r2SCAN run on CeY2Cd9 (space group No. 71) (remark: doubtful: it includes the strain energy of another functional's geometry) finished: energy relative to the composition-weighted average of CeCd3 and YCd3 in their Fm-3m forms = 1.780 meV per atom